Calculated properties

compound & system & method & remark & result \\
\hline
a-HfO₂ (6.7 OH/nm²) & reaction Hf(NMe2)4 → HfC8H24N4(H)* (in which the surface's O-H bond parts, with what it took from the surface in brackets; Hf(NMe2)4 = tetrakis(dimethylamido)hafnium) at a full inhibitor layer of HCOOH (bound by HCOOH + OH* → CHO2* + H2O; 6.7 per nm²), less one molecule per cell,, 1.19 nm² surface unit cell & optB88-vdW//r2SCAN+rVV10 & not checked against measurements; an unconfirmed saddle; one patch of a glass that a learned potential made & transition-state energy relative to the separated reactants -0.45 eV; transition-state energy relative to the adsorbed state 0.96 eV \\
W(110), with half a layer of O in threefold hollows (2×1) & reaction HfCl4 → HfCl3* + Cl* at a full inhibitor layer of butanethiol (bound by BuSH → C4H9S* + ½ H2; 5.3 per nm²), 1.70 nm² cell & r2SCAN+rVV10 & not checked against measurements; from a constrained structure, not a true saddle & transition-state energy relative to the separated reactants 4.24 eV; transition-state energy relative to the adsorbed state 4.65 eV \\
bare ruthenium(0001) & reaction HfCp(NMe2)3 → C11H22HfN3* + H* (by C-H scission; HfCp(NMe2)3 = (cyclopentadienyl)tris(dimethylamido)hafnium) at a full inhibitor layer of 1-octanethiol (bound by OctSH → C8H17S* + ½ H2; 5.7 per nm²), less one molecule per cell,, 1.57 nm² surface unit cell & rev-vdW-DF2//r2SCAN+rVV10 & not checked against measurements; from a constrained structure, not a true saddle; the inhibitors move aside, over an unknown barrier; the reference layer relaxed to a lower form & transition-state energy relative to the separated reactants 3.68 eV; transition-state energy relative to the adsorbed state 4.21 eV; ETS(inhibited) − ETS(uninhibited), each at its best site 6.01 eV \\
bare copper(111) & reaction Ru(EtCp)2 → C14H17Ru* + H* (by C-H scission; Ru(EtCp)2 = bis(ethylcyclopentadienyl)ruthenium) at a full inhibitor layer of butanoic acid (bound by nPrCOOH → C4H7O2* + ½ H2; 6.1 per nm²), less one molecule per cell,, 1.48 nm² surface unit cell & r2SCAN+rVV10 & not checked against measurements; an unconfirmed saddle; the inhibitors move aside, over an unknown barrier & transition-state energy relative to the separated reactants 1.55 eV; transition-state energy relative to the adsorbed state 2.19 eV; ETS(inhibited) − ETS(uninhibited), each at its best site 1.59 eV \\
bare TiN(100) & reaction Mo(CO)6 → Mo(CO)5* + CO* at a full inhibitor layer of acetic acid (bound by AcOH → C2H3O2* + ½ H2; 5.6 per nm²), 1.78 nm² cell & optB88-vdW//r2SCAN+rVV10 & not checked against measurements & transition-state energy relative to the separated reactants 1.05 eV; transition-state energy relative to the adsorbed state 1.67 eV; ETS(inhibited) − ETS(uninhibited), each at its best site 1.87 eV; reaction energy to the adsorbed products, relative to the separated reactants 0.80 eV \\